| Compound | Space group | Method | c-axis resistivity scaling figure of merit (ρ0λ) [10⁻¹⁶ Ω m²] |
|---|---|---|---|
| CoAgSn4 | P4/mmm | PBEsol | 11.88 |
| Nb2Ag | I4/mmm | r2SCAN | 14.25 |